At the HSE06 level, a two-dimensional structure of ordered Hf0.5Ti0.5O3 shows a theoretical Eg^dir of 3.923 eV.

According to PBE, Ge2SiN4 in Imma has a theoretical Eg^dir of 2.438 eV.

At the HSE06 level, HfZr2TiS8 in P-42m shows a theoretical Eg^dir of 1.584 eV.

According to HSE06@PBE, ZrSiO4 in Cmmm has a theoretical Eg^dir of 3.400 eV.

At the HSE06 level, ZnGaAlSe4 in I-4 shows a theoretical Eg^dir of 3.005 eV.

Experiment gives unstrained BeO (wurtzite, P63mc) a band gap of 10.5 eV (approximate value). At the HSE06 level, bromellite (BeO) (under +3.38% shear between [0001] and [11-20]) shows a theoretical Eg^dir of 9.427 eV.

At the HSE06@PBE level, BiGaO3 in C2/m (+1.6% [001] uniaxial strain, lateral dimensions fixed) shows a theoretical Eg^dir of 2.834 eV.

According to HSE06@PBE, CsAuSe in Cmcm (+1.2% [100] uniaxial strain) has a theoretical Eg^dir of 2.735 eV.